First-principles data

At the r2SCAN meta-GGA level, the (001) surface of NaLiTlSb in P4/nmm, tetragonal shows a surface energy of 0.40 J/m².

According to r2SCAN meta-GGA, the (001) surface of Cd2B9N9 in P-1, triclinic has a surface energy of 0.05 J/m².

At the r²SCAN+rVV10 level, the (100) surface of GeSiB5 in Cm, monoclinic (remark: may be polar) shows a surface energy of 2.39 J/m².

According to r²SCAN+rVV10, the (101) surface of CuSbS2 in C2/c has a surface energy of 0.41 J/m².